r2SCAN+rVV10 with HSE06 band edges gives Sm on Ba's site in Ba(OH)I (Pnma) a N_unpaired (excluding 4f, q = +1) of 0.00, a N_unpaired (excluding 4f, q = 0) of 1 and a N_unpaired (excluding 4f, q = -1) of 0.00.